First-principles data

Compound, Symmetry, Method, Remark, Magnetic moment per atom [μB per atom]
Na2Ti6O13, C2/m, r²SCAN, -, 0.0
LiInGe2Se6, Cc, HSEsol, -, 0.0
La3MgO, Pm-3m, r²SCAN, -, 0.0
tetragonal CaPr2Si2, #127, r²SCAN, 4f moments left out, 0.0
Ir3Au2, R-3m, r²SCAN, the magnetic order is undecided, 0.1
TaMnPd6, P4/mmm, r²SCAN, the magnetic order is undecided, 0.6
tetragonal Ta2W, #139, r²SCAN, -, 0.0
monoclinic MgZn2S3, #9, r²SCAN, -, 0.0
triclinic MnGa2, #2, r²SCAN, -, 0.0
hexagonal Sc2RuAl3, #194, r²SCAN, the magnetic order is undecided, 0.1
trigonal Pr2O2Se, #164, r²SCAN, 4f moments left out, 0.0
trigonal Cs2In4O7, #162, r2SCAN+rVV10, -, 0.0
tetragonal TlCu4S3, #123, r²SCAN, -, 0.0
monoclinic RbLa2Ag3Te8, #8, r2SCAN+rVV10, -, 0.0
tetragonal CuAg7, #123, r2SCAN+rVV10, -, 0.0
cubic RuGa12, #229, r²SCAN, -, 0.0
orthorhombic Fe4Zn, #69, r²SCAN, the magnetic order is undecided, 2.1
Ag3Au5, Cmmm, r²SCAN, -, 0.0
AgAu5Si, P4/mmm, r2SCAN+D4, -, 0.0
tetragonal Cd3BeTe4, #121, HSEsol, -, 0.0
triclinic Hf3SnO8, #1, r²SCAN, -, 0.0
trigonal Th2N2S, #164, r2SCANh, -, 0.0
trigonal Ni4V2O9, #165, r2SCAN+U, -, 0.0
hexagonal Cd(OH)Cl, #186, HSE06+D3, -, 0.0